{"formula": "monoclinic AlAs3O9", "sg": "Cc", "xc": "DFT-r2SCAN", "static dielectric constant": 7}
{"formula": "monoclinic In2P2O7", "sg": "P21/c", "xc": "DFT-r2SCAN", "static dielectric constant": 15}